Computed values

1. ordered In₀.₅Ga₀.₅P₀.₅Sb₀.₅ (R3m), (11-20)-oriented surface, 8.6 Å film: PBE electron affinity χ 3.94 eV
2. NiAl, (110)-oriented slab, about 8 Å thick, with Fe for the outermost Al: PBE net magnetic moment μ 0.91 Bohr magnetons per atom